{"compound": "amorphous form of InGaZnO4", "system": "Ga atom (bonded to 4 O; 3.99 Å from the defect) at interstitial H (charge -1; as H on metal; nearest metals In at 1.7 Å, Ga at 1.9 Å, Ga at 2.9 Å, In at 3.4 Å and In at 3.5 Å)", "method": "HSE06 on r2SCAN geometries", "remark": "such values missed their lab check; a learned potential made the glass; usually not the lowest form at this charge", "NQCC C_Q for Ga-71 [MHz]": 9.7}
{"compound": "amorphous form of Ga2O3", "system": "Ga atom (with a share of the trapped electrons; neighbours O at 1.90, 1.94, 2.07 and 2.34 Å; nearest metal Ga at 2.46 Å; 1.66 Å from the defect) at an O vacancy (charge 0; the missing O was bonded to 3 Ga; nearest metals Ga at 1.1 Å, Ga at 1.7 Å, Ga at 2.6 Å, Ga at 3.1 Å and Ga at 3.5 Å)", "method": "HSE06 on r2SCAN geometries", "remark": "such values missed their lab check; a learned potential made the glass", "NQCC C_Q for Ga-71 [MHz]": -26.7, "asymmetry parameter η of the electric field gradient tensor": 0.55}
{"compound": "non-crystalline In–Ga–Zn oxide with [In]:[Ga]:[Zn] = 1:3:2", "system": "Ga atom (bonded to 4 O; 2.93 Å from the defect) at interstitial H (charge -1; as H on metal; nearest metals Ga at 1.6 Å, Zn at 2.0 Å, Ga at 2.6 Å, Ga at 2.9 Å and Ga at 3.0 Å)", "method": "r2SCAN", "remark": "such values missed their lab check; a learned potential made the glass; usually not the lowest form at this charge", "NQCC C_Q for Ga-71 [MHz]": 17.7, "asymmetry parameter η of the electric field gradient tensor": 0.45}
{"compound": "amorphous Ga-Zn-O with Ga:Zn = 1:2", "system": "Ga atom (bonded to 4 O; 3.02 Å from the defect) at interstitial H (charge -1; as a hydroxyl; nearest metals Zn at 2.4 Å, Ga at 2.4 Å, Zn at 2.4 Å, Zn at 2.7 Å and Zn at 2.7 Å)", "method": "LAK on r2SCAN geometries", "remark": "such values missed their lab check; a learned potential made the glass; metals trap two of the electrons, and in HSE06 such forms are almost never as stable as charge +1", "NQCC C_Q for Ga-71 [MHz]": -18.0}
{"compound": "amorphous In-Ga-Zn oxide (In:Ga:Zn = 10:1:1)", "system": "Ga atom (bonded to 5 O; 3.44 Å from the defect) at an O vacancy (charge +2; the missing O was bonded to 3 In and 1 Zn; nearest metals Zn at 2.1 Å, In at 2.2 Å, In at 2.3 Å, In at 2.3 Å and Ga at 3.4 Å)", "method": "HSE06 on r2SCAN geometries", "remark": "such values missed their lab check; a learned potential made the glass", "NQCC C_Q for Ga-71 [MHz]": -6.1}